Calculated properties

Q: What does r2SCAN meta-GGA give for Nb2InB (R-3m)?
A: The free-carrier plasma energy without interband screening is 2.71 eV, the lowest-energy plasmon is 18.40 eV, the percentage of solar radiation absorbed by an opaque slab is 46 %, the T_lum (film thickness 10 nm) is 23 %, the hyperbolic window width is 0.00 eV and the mean imaginary dielectric constant ε₂ due to interband transitions at wavelengths of 800 to 2500 nm is 35.

Q: What does r2SCAN meta-GGA give for Y2ScPd3 (P-3m1)?
A: The free-carrier plasma energy without interband screening is 5.64 eV, the lowest principal unscreened plasma frequency is 5.34 eV, the lowest-energy plasmon is 10.99 eV, the −ε_1/ε_2 at 633 nm is 0.82, the percentage of solar radiation absorbed by an opaque slab is 39 % and the T_lum (film thickness 10 nm) is 51 %.

Task: estimate the r2SCAN meta-GGA result for Ca5AgAl2 (I4/mcm).
Answer: free-carrier plasma energy without interband screening 2.46 eV, lowest principal unscreened plasma frequency 2.33 eV, lowest-energy plasmon 10.32 eV, −ε_1/ε_2 at 633 nm 0.99, percentage of solar radiation absorbed by an opaque slab 31 % and T_lum (film thickness 10 nm) 43 %

Q: What does r2SCAN meta-GGA give for TiMn2Co (F-43m)?
A: The free-carrier plasma energy without interband screening is 2.62 eV, the lowest-energy plasmon is 14.59 eV, the percentage of solar radiation absorbed by an opaque slab is 42 %, the T_lum (film thickness 10 nm) is 18 % and the mean imaginary dielectric constant ε₂ due to interband transitions at wavelengths of 800 to 2500 nm is 37.

Q: What does r2SCAN meta-GGA give for ScIrGa4Al (P4/mmm)?
A: The free-carrier plasma energy without interband screening is 5.09 eV, the lowest principal unscreened plasma frequency is 4.35 eV, the lowest-energy plasmon is 15.25 eV, the −ε_1/ε_2 at 633 nm is 0.14, the percentage of solar radiation absorbed by an opaque slab is 40 % and the T_lum (film thickness 10 nm) is 23 %.

Q: What does r2SCAN meta-GGA give for Rh5Ge2Si (Pbam)?
A: The free-carrier plasma energy without interband screening is 2.71 eV, the lowest principal unscreened plasma frequency is 2.18 eV, the lowest-energy plasmon is 20.86 eV, the percentage of solar radiation absorbed by an opaque slab is 43 %, the T_lum (film thickness 10 nm) is 20 % and the hyperbolic window width is 0.00 eV.

Task: estimate the r2SCAN meta-GGA result for Y2Ni3RuGe4 (P-4m2).
Answer: free-carrier plasma energy without interband screening 3.86 eV, lowest principal unscreened plasma frequency 2.05 eV, lowest-energy plasmon 16.87 eV, −ε_1/ε_2 at 633 nm 0.07, percentage of solar radiation absorbed by an opaque slab 43 % and T_lum (film thickness 10 nm) 29 %

Q: What does r2SCAN meta-GGA give for Ca2MgAu3 (P-3m1)?
A: The free-carrier plasma energy without interband screening is 4.94 eV, the lowest-energy plasmon is 11.13 eV, the −ε_1/ε_2 at 633 nm is 1.3, the percentage of solar radiation absorbed by an opaque slab is 23 %, the T_lum (film thickness 10 nm) is 42 % and the hyperbolic window width is 0.00 eV.

Q: What does r2SCAN meta-GGA give for AgGa6Al5 (C2/m)?
A: The free-carrier plasma energy without interband screening is 8.22 eV, the lowest principal unscreened plasma frequency is 6.59 eV, the lowest-energy plasmon is 14.11 eV, the −ε_1/ε_2 at 633 nm is 0.86, the percentage of solar radiation absorbed by an opaque slab is 16 % and the T_lum (film thickness 10 nm) is 8 %.

Q: What does r2SCAN meta-GGA give for Ta6Si5 (Ibam)?
A: The free-carrier plasma energy without interband screening is 2.71 eV, the lowest principal unscreened plasma frequency is 2.15 eV, the lowest-energy plasmon is 21.14 eV, the percentage of solar radiation absorbed by an opaque slab is 44 %, the T_lum (film thickness 10 nm) is 25 % and the hyperbolic window width is 0.00 eV.

Task: estimate the r2SCAN meta-GGA result for La2Cu15Zn2 (R-3m).
Answer: free-carrier plasma energy without interband screening 3.67 eV, lowest principal unscreened plasma frequency 3.45 eV, lowest-energy plasmon 11.09 eV, −ε_1/ε_2 at 633 nm 1.0, percentage of solar radiation absorbed by an opaque slab 27 % and T_lum (film thickness 10 nm) 32 %

Task: estimate the r2SCAN meta-GGA result for Ta2VW3 (P4/mmm).
Answer: free-carrier plasma energy without interband screening 7.35 eV, lowest principal unscreened plasma frequency 6.74 eV, lowest-energy plasmon 15.10 eV, −ε_1/ε_2 at 633 nm 0.09, percentage of solar radiation absorbed by an opaque slab 35 % and T_lum (film thickness 10 nm) 22 %

Task: estimate the r2SCAN meta-GGA result for ZrIn2Al (I-4m2).
Answer: free-carrier plasma energy without interband screening 4.50 eV, lowest principal unscreened plasma frequency 4.22 eV, lowest-energy plasmon 13.54 eV, percentage of solar radiation absorbed by an opaque slab 47 %, T_lum (film thickness 10 nm) 13 % and hyperbolic window width 0.00 eV

Q: What does r2SCAN meta-GGA give for YNi4Zn (Cmmm)?
A: The free-carrier plasma energy without interband screening is 4.48 eV, the lowest principal unscreened plasma frequency is 4.34 eV, the lowest-energy plasmon is 13.44 eV, the −ε_1/ε_2 at 633 nm is 0.31, the percentage of solar radiation absorbed by an opaque slab is 35 % and the T_lum (film thickness 10 nm) is 23 %.

Task: estimate the r2SCAN meta-GGA result for cubic Laves phase LuCo2 (Fd-3m).
Answer: free-carrier plasma energy without interband screening 3.53 eV, lowest-energy plasmon 15.44 eV, −ε_1/ε_2 at 633 nm 0.02, percentage of solar radiation absorbed by an opaque slab 39 %, T_lum (film thickness 10 nm) 17 % and mean imaginary dielectric constant ε₂ due to interband transitions at wavelengths of 800 to 2500 nm 40

Q: What does r2SCAN meta-GGA give for Y3Rh3InSn2 (Amm2)?
A: The free-carrier plasma energy without interband screening is 3.28 eV, the lowest principal unscreened plasma frequency is 2.81 eV, the lowest-energy plasmon is 14.15 eV, the percentage of solar radiation absorbed by an opaque slab is 47 %, the T_lum (film thickness 10 nm) is 26 % and the hyperbolic window width is 0.00 eV.